| formula | space group | theory | remark | computed band gap [eV] | lab value |
|---|---|---|---|---|---|
| Tl2Tm2PaS6 | C2/m | hybrid DFT (HSE06) | 4f levels left out | 2.00 | - |
| Cs2ClF | R-3m | hybrid DFT (HSE06) | - | 6.47 | - |
| C20H14BrClN2O2 | P-1 | hybrid DFT (HSE06) | - | 3.35 | - |
| Sc4Ta2Ga3C3 | C2/c | DFT (r2SCAN) | - | 0.00 | - |
| BaLaB12 | P4/mmm | DFT (r2SCAN) | - | 0.00 | - |
| Ba2RhPtIn4 | Amm2 | DFT (r2SCAN) | - | 0.00 | - |
| InIrSe3 | C2/m | hybrid DFT (HSE06) | - | 1.02 | - |
| AgMnSe2 | P3m1 | hybrid DFT (HSE06) | - | 0.00 | - |
| CaLa2Ga6 | P6/mmm | DFT (r2SCAN) | - | 0.00 | - |
| Hg2CdO2(SO4) | P-1 | DFT (r2SCAN) | - | 1.92 | - |
| Ce4CBr2Cl3 | C2/m | hybrid DFT (HSE06) | - | 0.00 | - |
| Rb3Ca2PaS6 | C2/m | hybrid DFT (HSE06) | - | 3.53 | - |
| ScInSe2 | R-3m | hybrid DFT (HSE06) | - | 0.48 | - |
| hexagonal Laves phase ScRu2 | - | DFT (r2SCAN) | - | 0.00 | band gap 0 eV (C14, a metal, no gap) |
| Cs2AgScF6 | Fm-3m | DFT (r2SCAN) | - | 4.26 | - |
| MnNbTe5 | Cmcm | r2SCAN+rVV10 | - | 0.00 | - |